DFT results

organosilica glass (SiCOH) with Si:CH3 = 3:2 (model composition Si$_{27}$C$_{18}$O$_{45}$H$_{54}$), one NO molecule | transition-state theory on rev-vdW-DF2 on r2SCAN+rVV10 geometries (remark: not checked against measurements; the glass is a bond-switching model; the search can miss sites where the gas takes an electron or reacts; uncertain by an order of magnitude or more; a real film may be far more permeable; in some cells one of the path's saddles is unconfirmed, so the barrier may be too low, or the top is approximate, as no saddle converged, or what the saddle joins is unconfirmed) | log10 permeability in mol/(m s Pa) at 25 °C (dilute-gas limit, median of 5 cells): -17.9 | log10 permeability in mol/(m s Pa) at 200 °C (dilute-gas limit, median of 5 cells): -16.6 | log10 permeability in mol/(m s Pa) at 400 °C (dilute-gas limit, median of 5 cells): -15.8
SiO$_2$ in a low-density amorphous state, one HCl molecule | transition-state theory on rev-vdW-DF2 on r2SCAN+rVV10 geometries (remark: not checked against measurements; the glass is a bond-switching model; uncertain by an order of magnitude or more; a real film may be far more permeable; in some cells the top is approximate, as no saddle converged) | log10 permeability in mol/(m s Pa) at 200 °C (dilute-gas limit, median of 5 cells): -15.8 | log10 permeability in mol/(m s Pa) at 400 °C (dilute-gas limit, median of 5 cells): -15.6 | log10 permeability in mol/(m s Pa) at 900 °C (dilute-gas limit, median of 5 cells): -15.2